Calculated properties

- C(CHCH2)CH(O)CHCHCHCH ring adsorbed on Ru(10-15): r2SCAN+rVV10//rev-vdW-DF2 (remark: the same calculation in rev-vdW-DF2 missed its lab check) formation energy relative to CH4(g), H2O(g) and H2(g) 6.56 eV